Calculated properties

## RbAu (space group Pm3̄m)
r2SCAN results
net magnetic moment μ: 0.00 Bohr magnetons per atom

## Tl₂S (space group P6₃/mmc)
r2SCAN results
net magnetic moment μ: 0.00 Bohr magnetons per atom